Calculated properties

| compound | system | method | remark | result |
|---|---|---|---|---|
| bare (100) face of TiN | surface Ti atom (bonded to 5 N, and to C of the adsorbate; 0.1 Å above the adsorbate-free surface's top heavy atom) beside the adsorbed product of the step AlMe2(OiPr) → AlMe(OiPr)* + Me*, coverage = 0.86/nm2 | PBEsol ΔSCF on r2SCAN+rVV10 geometries | its lab check passed, but had no case like this; the program warned about the relaxation's electronic state; its calibration, in a metal, may not carry over; the product may have lower forms | Ti 2p3/2 binding energy (referenced to the Fermi level, calibrated to one measured line) 454.95 eV |
| hydroxylated anatase TiO2(001) at a terminal OH coverage of 4.7 nm⁻² | surface Ti atom (bonded to 5 O, and to O of the adsorbate; 1.5 Å below the adsorbate-free surface's top heavy atom) beside intact adsorbed BuPO3H2, coverage = 0.78/nm2 | r2SCAN ΔSCF on r2SCAN+rVV10 geometries | its lab check passed, but had no case like this; the real surface's full reconstruction is left out; its calibration, in a metal, may not carry over; less sure for a transition metal in a compound | Ti 2p3/2 core-level binding energy (CLBE, from the surface's pre-adsorption vacuum level, aligned to one measured peak) 463.64 eV |
| bare C54-TiSi2(001) | surface Ti atom (bonded to 8 Si, and to Cl of the adsorbate; 0.1 Å above the adsorbate-free surface's top heavy atom; one of 3 alike) beside reacted WCl6 (split into Cl3W (on Si and Ti) and 3 × Cl (on Ti)), coverage 0.64 per nm² | r2SCAN ΔSCF on r2SCAN+rVV10 geometries | its lab check passed, but had no case like this; the thin slab distorts; the surface is metastable, as it has a lower form; its calibration, in a metal, may not carry over; other products may be lower | Ti 2p3/2 binding energy (referenced to the Fermi level, calibrated to one measured line) 454.25 eV |
| bare Ti(0001) | surface Ti atom (bonded to 9 Ti, and to 2 Cl and Mo of the adsorbate; level with the adsorbate-free surface's top heavy atom; one of 2 alike) beside the adsorbed product of the step MoCl5 → MoCl4* + Cl*, coverage 0.84 per nm² | r2SCAN ΔSCF on r2SCAN+rVV10 geometries | its lab check passed, but had no case like this; the product may have lower forms | Ti 2p3/2 binding energy (referenced to the Fermi level, calibrated to one measured line) 453.61 eV; titanium 2p3/2 core-electron binding energy shift (ΔCEBE) from the same level in the substrate -0.11 eV; initial-state contribution to the substrate-referenced titanium 2p3/2 binding-energy shift -0.05 eV; screening component of the substrate-referenced titanium 2p3/2 binding-energy shift -0.06 eV |